tetragonal TiAlC<sub>2</sub> (space group #123) | PBEsol | C<sub>13</sub> 128.2 GPa | C<sub>33</sub> 392.1 GPa | C<sub>44</sub> 79.98 GPa | ν<sub>VRH</sub> 0.290 | polycrystalline longitudinal sound velocity 9.460 km s⁻¹ | shear sound speed (polycrystalline) 5.146 km s⁻¹
Ti2ZnSn (space group P4/mmm) | HSE06 | C<sub>13</sub> 81.59 GPa | C<sub>33</sub> 189.9 GPa | C<sub>44</sub> 103.4 GPa | ν<sub>VRH</sub> 0.236 | polycrystalline longitudinal sound velocity 5.654 km s⁻¹ | shear sound speed (polycrystalline) 3.324 km s⁻¹
rhombohedral In<sub>2</sub>BiSe (space group #166) | HSE06 | C<sub>13</sub> 44.93 GPa | C<sub>33</sub> 63.50 GPa | C<sub>44</sub> 23.12 GPa | ν<sub>VRH</sub> 0.374 | polycrystalline longitudinal sound velocity 3.010 km s⁻¹ | shear sound speed (polycrystalline) 1.349 km s⁻¹
rhombohedral CaAl<sub>2</sub>S<sub>4</sub> (space group #166) | rVV10 | C<sub>13</sub> 18.89 GPa | C<sub>33</sub> 54.58 GPa | C<sub>44</sub> 13.44 GPa | ν<sub>VRH</sub> 0.286